First-principles data

formula & symmetry & method & V/N [Å3/atom] \\
\hline
Sc2CoGe2 & No. 12 & r2SCAN & 17.0 \\